At the r2SCAN+rVV10 shifted to the HSE06 gap level, TlPb2Br5 (thallium lead bromide) (space group I4/mcm, No. 140) shows an index of refraction at 589 nm for light polarized perpendicular to the c-axis of 2.52 and a RI at 589 nm (along c) of 2.45. At the r2SCAN+U shifted to the HSE06 gap level, CoRuF6 (cobalt ruthenium fluoride) (space group P1, No. 1) shows a principal refractive index at 589 nm (axis inclined 31° to c) of 1.77, a refractive index n at 10° from [010] (λ = 589 nm) of 1.80 and a n(589 nm) at 16° from the a axis of 1.85.